Simulation summary

| crystal | space group | functional | remark | formation enthalpy [eV atom⁻¹] |
|---|---|---|---|---|
| rhombohedral BaZrP2 | R-3m | HSE06 hybrid DFT | doubtful: it includes the strain energy of another functional's geometry | -1.3 |
| orthorhombic Rb2PdCl2FBr | Amm2 | HSE06 hybrid DFT | - | -1.7 |